DFT results

crystal & symmetry & system & method & remark & result \\
\hline
amorphous In-Ga-Zn oxide (In:Ga:Zn = 1:2:1) & - & Ga atom (neighbours O at 1.85, 1.92, 1.93 and 2.03 Å; H at 1.67 Å; nearest metal Zn at 2.84 Å; 1.67 Å from the defect) at interstitial H (charge -1; as H on metal; nearest metals Ga at 1.7 Å, Zn at 1.7 Å, Ga at 2.5 Å, Zn at 2.7 Å and Ga at 3.0 Å) & DFT (r2SCAN) & such values missed their lab check; a learned potential made the glass; usually not the lowest form at this charge; includes a lasting rearrangement of the glass & quadrupole coupling C_Q of ⁷¹Ga -9.1 MHz; field-gradient asymmetry η 0.13 \\
2×1-reconstructed clean Ge(001) surface at −3.0% biaxial in-plane strain & - & reaction SiHCl3(g) → SiHCl2* + Cl* (dissociative adsorption; the two halves go to the two atoms of one dimer) at whichever two nearby dimer atoms give the lowest path (bare Ge and bare Ge), 2.41 nm² simulation cell & transition-state theory on rev-vdW-DF2//r2SCAN+rVV10 & r2SCAN+rVV10 missed its lab check on barriers & log10 of the rate of crossing the barrier in s⁻¹ (from the gas at 1 Torr, per free site, 300 °C) -0.6; log10 of the rate of crossing the barrier in s⁻¹ (from the gas at 1 Torr, per free site, 400 °C) -0.4; log10 of the rate of crossing the barrier in s⁻¹ (from the gas at 1 Torr, per free site, 500 °C) -0.2; log10 of the rate constant of crossing the barrier in s⁻¹ (from the adsorbed state, 300 °C) 7.9; log10 of the rate constant of crossing the barrier in s⁻¹ (from the adsorbed state, 400 °C) 8.4; log10 of the rate constant of crossing the barrier in s⁻¹ (from the adsorbed state, 500 °C) 8.8 \\
TiSi$_{2}$ (titanium disilicide) & Fddd & Ti-site Hf at a (001) planar stacking fault (SF), 1/4[110] translation, with b the shortest axis and c the longest & PBEsol on r2SCAN geometries & not checked against measurements & segregation energy (on the site nearest the fault plane, negative if bound) -0.041 eV; segregation energy (on the lowest site near the fault, negative if bound) -0.059 eV \\
gaseous CrO2Cl⁻ & - & triplet, anion of: chlorodioxochromium & ωB97M-V//ωB97X-D3(BJ) & the singlet is spin-contaminated, so the true gap is probably about twice this & electronic energy of the singlet relative to the triplet 0.34 eV \\